Computed values

| Formula | Space group | Theory | Result |
|---|---|---|---|
| Sr4BiNTe | Cmcm | r²SCAN+rVV10 | nearest neighbours (Sr–N) 2.55 Å; nearest neighbours (Sr–Bi) 3.36 Å; nearest neighbours (Sr–Te) 3.43 Å |
| ScCoAl2 | Cmcm | r2SCAN | computed band gap 0.00 eV |
| La3Zn2In | Cmmm | r2SCAN | formation energy -0.41 eV/atom |
| K3Ca2IrO6 | C2/m | r2SCAN | hole mass (along b) 8.3 m_e; hole mass (at 2° from the normal to the bc plane) 16 m_e |
| TaRhGa | P-62m | r2SCAN | electrons per atom (filled shells, Ga 4p) 2.4; band centre from the Fermi level (filled shells, Ga 4p) -3.80 eV |
| Tl2UO2(TeO3)2 | P21/c | r²SCAN+rVV10 | electrons per atom (filled shells, U 5f) 2.5; band centre from the valence band top (filled shells, U 5f) -2.25 eV; electrons per atom (filled shells, Te 5s) 1.3; band centre from the valence band top (filled shells, Te 5s) -8.27 eV; electrons per atom (filled shells, Te 5p) 1.9; band centre from the valence band top (filled shells, Te 5p) -4.22 eV |
| NpBr2Cl2 | Cmmm | r²SCAN+rVV10 | electron mass (along c) 5.4 m_e |
| MgV2Se4 | C2/m | r2SCAN | electron density of states mass 6.4 m_e; effective density of conduction states at 300 K 4.1e+20 per cm³; distance to the next conduction band of its spin 0.06 eV; distance to the conduction bottom of the other spin 0.62 eV; hole mass 1.9 m_e; hole density of states mass 2.0 m_e |